DFT results

| formula | symmetry | case | theory | remark | result | measured |
|---|---|---|---|---|---|---|
| CaGa$_2$O(BO$_3$)$_2$(10-14) | R32 | - | DFT (r2SCAN) | - | ionization potential 7.03 eV | - |
| Cu$_5$Si$_2$(191) | Cmcm | - | DFT (r2SCAN) | - | surface energy 0.99 J/m² | - |
| LuMoO$_4$ | P2/c | spin polarization neglected | r2SCAN+rVV10 | - | volume 11.5 Å³ per atom | - |
| RbHf$_5$Te$_8$ | C2/m | - | DFT (r2SCAN) | - | net magnetic moment 0.00 μB per atom | - |
| Ta$_2$VSe$_6$ | C2/m | spin polarization neglected | r2SCAN+rVV10 | - | density 7.44 g/cm³; cohesive energy 5.08 eV/atom; states at Fermi level 0.53 per eV per atom | - |
| ZrTi7N8 | Fm-3m | - | DFT (r2SCAN) | - | theoretical band gap 0.00 eV | - |
| chalcopyrite CuBSe$_2$ | - | - | hybrid DFT (HSE06) | - | theoretical band gap 2.36 eV | - |
| Ag$_2$ZnSnS$_4$ | I-42m | - | r2SCAN+rVV10 | - | density 4.86 g/cm³; energy above competing phases 27 meV/atom; cohesive energy 3.42 eV/atom | Ag2ZnSnS4 (pirquitasite, I-4): density 4.822 g/cm³ (calculated from X-ray cell, X-ray diffraction) |
| InAlS$_3$ | P6$_1$ | - | hybrid DFT (HSE06) | - | theoretical least direct gap 3.53 eV; theoretical band gap with spin-orbit coupling 3.44 eV | - |
| Lu$_2$Cu$_3$Ga(20-1) | Cm | - | DFT (r2SCAN) | - | surface energy 1.25 J/m² | - |
| Ti$_2$NbO$_6$ | P4$_2$/mnm | - | PBE0 | - | volume 10.9 Å³ per atom | - |
| MgTaRh2 | P4/mmm | (102) surface | DFT (r2SCAN) | - | work function 4.52 eV | - |
| Sn3GeO5 | P21 | - | HSEsol | - | volume 15.9 Å³ per atom | - |
| Cr2Rh3 | I4/mmm | (105) surface | r2SCAN+rVV10 | - | work function 4.67 eV | - |
| βII-Li$_2$FeSiO$_4$ | - | - | hybrid DFT (HSE06) | - | theoretical least direct gap 3.69 eV; density 3.27 g/cm³; energy above competing phases -28 meV/atom | - |
| CaCdW2O8 | I-4 | - | DFT (r2SCAN) | - | formation energy -2.46 eV per atom | - |
| Mg24Al15SbN32 | P1 | - | r2SCANh | - | formation energy -1.05 eV per atom | - |
| In3Mo15S19 | P21/m | - | DFT (r2SCAN) | - | formation energy -0.76 eV per atom | - |
| Fe$_3$Ni$_8$ | P4/mmm | - | DFT (r2SCAN) | - | formation energy -0.13 eV per atom | - |
| Mg$_2$In$_2$S$_5$ | P-3m1 | - | DFT (r2SCAN) | - | shear modulus 17 GPa; Young's modulus 43 GPa | - |
| Ag2CdGeTe3Se | P1 | - | DFT (r2SCAN) | - | density 5.82 g/cm³; energy above competing phases 9 meV/atom; cohesive energy 2.75 eV/atom | - |
| PrY7Pd40Sn8 | I4/mmm | - | DFT (r2SCAN) | 4f moments left out | net magnetic moment 0.00 μB per atom | - |
| Sr$_7$Bi$_{16}$HgO$_{48}$ | P-31m | - | hybrid DFT (HSE06) | - | density 7.21 g/cm³; energy above competing phases 42 meV/atom | - |
| Cu$_5$Au$_7$(40-1) | C2/m | - | DFT (r2SCAN) | - | surface energy 1.05 J/m² | - |